| Crystal | Symmetry | Case | Theory | Mean atomic volume [Å³ per atom] |
|---|---|---|---|---|
| Zn₄S₃Se | #31 | - | r²SCAN | 20 |
| BaSrNi₄ | #71 | - | HSE12s | 21 |
| SrPtGa | #194 | - | MS2 | 24 |
| ErFe₂Si₂ | #139 | ε_biax = +2% in the (001) plane | SevenNet-l3i5 (machine-learned potential) | 15 |
| In₃Ga₃As₄Bi₂ | #156 | - | PET-MAD-S 1.6 (machine-learned potential) | 29 |
| Zn₅S₃Se₂ | #5 | - | MACE-MPA-0 (machine-learned potential) | 22 |
| GaAlAsSb | #160 | ε_biax = -3% in the (0001) plane | optB88-vdW | 26 |
| ZrAl | #123 | - | PET-OMAD-S (machine-learned potential) | 19 |
| MgCd3SeTe2S | Pm | - | LDA | 29 |
| TiW₂C₂ | #71 | - | HSE06 | 12 |
| Sc₂GaAlN₄ | #12 | - | PBEsol | 10 |
| Sr₂PtTeO₆ | #12 | - | PBEsol | 14 |